Computed values

Task: estimate the r2SCAN result for Pd6LaP4 (P-6m2, no. 187).
Answer: states at the Fermi level per eV per atom of its element (La 5d) 0.31, states at the Fermi level per eV per atom of its element (La 4f) 0.079, states at the Fermi level per eV per atom of its element (Pd 4d) 0.31 and states at the Fermi level per eV per atom of its element (P 3p) 0.43

Task: estimate the r2SCAN result for SnIrMg (Pnma, no. 62).
Answer: states at the Fermi level per eV per atom of its element (Ir 5d) 0.44, states at the Fermi level per eV per atom of its element (Sn 5s) 0.053 and states at the Fermi level per eV per atom of its element (Sn 5p) 0.39